Calculated properties

With DFT (PBEsol), we obtain for RuTlCs<sub>2</sub>F<sub>6</sub> (space group Fm-3m) a DOS within ~0.2 eV of E<sub>F</sub> of 0.825 states/eV per atom, a spin polarization ratio near the Fermi energy of -99.98 % and a maximum spin magnetic moment on a single atom of 0.690 Bohr magnetons.
Calculations on W substituting for Cr in VCr4Al (space group F-43m) (1 in 16) with DFT (r2SCAN) yield a unit-cell edge length a of 6.723 Å, an average of the 6 shortest interatomic distances from the doping site of 2.447 Å and a per-atom volume change ΔV/V<sub>0</sub> of 2.151 %.
With DFT (r2SCAN), we obtain for PdLi<sub>2</sub>Br<sub>6</sub> (space group P-31m) a directional harmonic mean hole mass ⟨1/m<sub>h</sub>*⟩⁻¹ of 2.002 m0.
With PET-OMat-S (machine-learned potential), we obtain for Ni<sub>2</sub>Se<sub>3</sub> (space group R-3c) an E<sub>form</sub> of -0.26 eV per atom.
With DFT (r2SCAN), we obtain for neutral Rh on the Ge site (Rh<sub>Ge</sub>) (site 4 of 4) in IrRh<sub>3</sub>Ge<sub>4</sub> (space group Pm) (32-atom supercell, elemental reference states) a formation enthalpy of 2.75 eV.
Calculations on L12 Pt3In (space group Pm-3m) with LAK yield a DOS within ~0.4 eV of E<sub>F</sub> of 0.671 states/eV per atom.
With hybrid DFT (HSE06), we obtain for the neutral Sb self-interstitial (Sb<sub>i</sub>) in Ga<sub>3</sub>In<sub>3</sub>P<sub>4</sub>Sb<sub>2</sub> (space group P1) (36-atom supercell, elemental reference states) (remark: doubtful: it includes the strain energy of another functional's geometry) a formation enthalpy of 2.13 eV.
With DFT (r2SCAN), we obtain for Sr4As2ClBr (space group P2/m) a Debye temperature from elastic constants of 228.6 K.
With DSH, we obtain for Ba<sub>3</sub>NaSbO<sub>6</sub> (space group R-3c) a computed maximum gap around the Fermi energy of 6.263 eV and a computed electronic gap between occupied and empty levels of 6.263 eV.
With optPBE-vdW, we obtain for a neutral I vacancy (V<sub>I</sub>) in a sheet of MnMg<sub>2</sub>I<sub>6</sub> (periodic cell with 36 atoms) a computed maximum gap around the Fermi energy of 1.612 eV and a computed electronic gap between occupied and empty levels of 0.000 eV.
With r²SCAN+rVV10, we obtain for substitutional Mn on the Ge site (Mn<sub>Ge</sub>) in alpha-germanium(II) selenide (space group Pnma) (site fraction 1/16) a total spin magnetic moment of the cell of 5 Bohr magnetons and a maximum spin magnetic moment on a single atom of 4.416 Bohr magnetons.
With DFT (PBEsol), we obtain for Ga<sub>4</sub>PdRh<sub>2</sub>Y(11-20) (space group R-3m) (slab thickness = 10.5 Å) a computed band-gap energy of 0.00 eV.
With r²SCAN+rVV10, we obtain for substitutional Y on the Ti site (Y<sub>Ti</sub>) (13-fold site) in Fe<sub>3</sub>Ti<sub>2</sub>As<sub>2</sub> (space group R3m) (dopant: Y, 7.14%) a computed maximum gap around the Fermi energy of 0.831 eV and a computed electronic gap between occupied and empty levels of 0.000 eV.
With DFT (PBEsol), we obtain for AuAg<sub>3</sub>La<sub>6</sub> (space group Amm2) a cell volume per atom of 27.3 A^3/atom.
Calculations on a neutral Mg-on-Al antisite (next to 4 Al and 8 Li) in Li3MgAl4 (space group P-4m2) (32-atom cell) with DFT (r2SCAN) yield an average displacement of first-nearest-neighbor atoms away from the defect site of 0.022 Å and a maximum host-atom displacement of 0.039 Å.
With hybrid DFT (HSE06), we obtain for the (100) surface of SrNbO3 (space group I4/mcm) (11.3 Å film) a computed band-gap energy of 0.00 eV.
With r²SCAN+SOC, we obtain for W substituting for Nb in Mg4ZrNb3N8 (space group R-3m) (1 in 6) a DOS within ~0.4 eV of E<sub>F</sub> of 0.288 states/eV per atom.
Calculations on substitutional As on the Ge site (As<sub>Ge</sub>) in Mn<sub>2</sub>Ge (space group P6<sub>3</sub>/mmc) (dopant: As, 16.7%) with DFT (PBEsol) yield a DOS within ~0.4 eV of E<sub>F</sub> of 0.967 states/eV per atom, a spin polarization ratio near the Fermi energy of -12.52 %, a total spin magnetic moment of the cell of 22.78 Bohr magnetons and a maximum spin magnetic moment on a single atom of 2.088 Bohr magnetons.
Calculations on a neutral Y vacancy in Y4FeGa12 (space group Im-3m) (34-atom cell, from the pure elements) with hybrid DFT (HSE06) (remark: doubtful: it includes the strain energy of another functional's geometry) yield a formation enthalpy of 3.33 eV.
With DD-RSH-CAM, we obtain for substitutional Pt on the Bi site (Pt<sub>Bi</sub>) (site 2 of 2) in GeBi<sub>4</sub>Te<sub>7</sub> (space group P-3m1) (site fraction 1/12) a computed maximum gap around the Fermi energy of 0.243 eV, a computed electronic gap between occupied and empty levels of 0.000 eV, a total spin magnetic moment of the cell of 1 Bohr magnetons and a maximum spin magnetic moment on a single atom of 0.304 Bohr magnetons. Experimentally, undoped GeBi4Te7 (P-3m1) has a band gap of 0.21 eV (electrical resistivity).
With DFT (r2SCAN), we obtain for substitutional Ge on the Si site (Ge<sub>Si</sub>) in La<sub>4</sub>Si<sub>2</sub>Sb (space group I-42d) (site fraction 1/8) a unit-cell edge length a of 9.500 Å, a c-axis length of 9.440 Å, an average of the 8 shortest interatomic distances from the doping site of 3.272 Å and a per-atom volume change ΔV/V<sub>0</sub> of 0.164 %.
With DFT (r2SCAN), we obtain for a neutral B vacancy (V<sub>B</sub>) (site 2 of 2) in Cd<sub>5</sub>B<sub>3</sub>O<sub>9</sub>Cl (space group Cm) (periodic cell with 36 atoms) a total spin magnetic moment of the cell of 1 Bohr magnetons and a maximum spin magnetic moment on a single atom of 0.384 Bohr magnetons.
Calculations on alpha-divanadium pentoxide with HSE06+D3 yield a unit-cell edge length a of 3.539 Å, a length of lattice vector b of 11.39 Å, a c-axis length of 4.497 Å, a volumetric mass density of 3.330 g/cm^3, a mean nearest-neighbour distance of 1.679 Å and a mean V–neighbor distance (5 nearest neighbors) of 1.814 Å. Experimentally, it has a = 11.52 Å (oP14, on the paper's own axes) and a density of 3.36 g/cm³ (shcherbinaite, synthetic).
Calculations on W6Si3C2N (space group P2) with rev-vdW-DF2 (remark: doubtful: it includes the strain energy of another functional's geometry) yield an E<sub>form</sub> of 0.04 eV per atom.
Calculations on substitutional Fe on the Ir site (Fe<sub>Ir</sub>) in Rh<sub>3</sub>Ir<sub>3</sub>Mo<sub>2</sub> (space group P-6m2) (site fraction 1/9) with r²SCAN+rVV10 yield a DOS within ~0.4 eV of E<sub>F</sub> of 0.685 states/eV per atom, a spin polarization ratio near the Fermi energy of 0.36 %, a total spin magnetic moment of the cell of 1.468 Bohr magnetons and a maximum spin magnetic moment on a single atom of 2.593 Bohr magnetons.
Calculations on substitutional Au on the Co site (Au<sub>Co</sub>) in Al<sub>9</sub>CoRuMo (space group R3) (site fraction 1/4) with hybrid DFT (HSE06) (remark: doubtful: the cells may be in different spin or electronic states, so their differences needn't come from the stated change) yield a DOS within ~0.4 eV of E<sub>F</sub> of 0.157 states/eV per atom, a spin polarization ratio near the Fermi energy of -3.70 %, a total spin magnetic moment of the cell of 4.727 Bohr magnetons and a maximum spin magnetic moment on a single atom of 1.725 Bohr magnetons.
With optB88-vdW, we obtain for substitutional Br on the I site (Br<sub>I</sub>) (4-fold site) in barium diiodide (space group P31m) (site fraction 1/18) a computed maximum gap around the Fermi energy of 2.999 eV and a computed electronic gap between occupied and empty levels of 2.999 eV.
Calculations on Sc<sub>2</sub>GeN(11-20) (space group P6<sub>3</sub>/mmc) (slab thickness = 8.0 Å) with hybrid DFT (HSE06) (remark: doubtful: it includes the strain energy of another functional's geometry) yield a γ<sub>surf</sub> of 1.62 J/m².
Calculations on Sc2PdCu2 (space group I4/mmm) with DFT (r2SCAN) yield a cell volume per atom of 16.1 A^3/atom.
Calculations on BaAsF(001) (space group Cmcm) (slab thickness = 6.5 Å) with HISS+SOC (remark: doubtful: this k-mesh is coarse for a metal) yield an electron affinity of 2.96 eV.
With DFT (PBEsol), we obtain for Mg6Ga5Al (space group Immm) an E<sub>form</sub> of -0.12 eV per atom.
With r²SCAN+rVV10, we obtain for substitutional Fe on the Cu site (Fe<sub>Cu</sub>) (site 1 of 6) in Cu<sub>3</sub>NiCo<sub>2</sub> (space group P3m1) (dopant: Fe, 5.56%) a DOS within ~0.4 eV of E<sub>F</sub> of 0.695 states/eV per atom, a spin polarization ratio near the Fermi energy of -55.87 %, a total spin magnetic moment of the cell of 28.13 Bohr magnetons and a maximum spin magnetic moment on a single atom of 3.043 Bohr magnetons.